r²SCAN run on Ga-substituted wurtzite ZnO (cation-site fraction 12.5%) with compensating cation vacancies (cation-site fraction 6.25%), zero stress, single Zn₃₉Ga₆O₄₈ SQS, homogeneous polarization switching via the nonpolar h-BN-like phase finished: spontaneous polarization Ps (half the switched charge along c) = 80.1 μC cm⁻²
GGA-PBEsol run on w-Al₀.₆₇Sc₀.₃₃N:Y with Y at 16.7% of cation sites, biaxially strained (-3%) (0001) film, single Al₂₄Sc₁₆Y₈N₄₈ SQS, coherent polarization reversal through the layered hexagonal phase finished: spontaneous polarization Ps (half the switched charge along c) = 109.0 μC cm⁻²
GGA-PBEsol run on wurtzite ZnS with Mg on 16.7% of the cation sites, stress-free, one quasi-random Zn40Mg8S48 cell, uniform polarization reversal through the layered hexagonal structure finished: spontaneous polarization Ps (half the switched charge along c) = 62.8 μC cm⁻²
r²SCAN+rVV10 run on Hf₀.₅Zr₀.₅O₂ (Pca2₁), Hf₁₆Zr₁₆O₆₄ SQS (one configuration), (101) film strained biaxially by +2%, collective polarization reversal with role reversal of polar and spacer layers (remark: not checked against measurements) finished: spontaneous polarization Ps (half the switched charge along c) = 48.1 μC cm⁻², spontaneous polarization along the film normal = 34.0 μC cm⁻²